[DFT (r2SCAN)] Ru at the Σ7 (321)[-111] symmetric tilt grain boundary in bcc Mo, substituting for Mo, 1.08 solute atoms per nm²: shortest Ru-Mo distance = 2.49 Å, Bader charge of the Ru solute = -0.95 e, expansion normal to the boundary, relative to the clean one = -0.04 Å